compound; space group; functional; remark; mixing enthalpy with respect to P42/mnm SiO2 and P42/mnm WO2 [meV/atom]
W3SiO8; Immm; PET-OMAD-S (machine-learned potential); doubtful: the cell and its end members may not have kept one structure; 71.95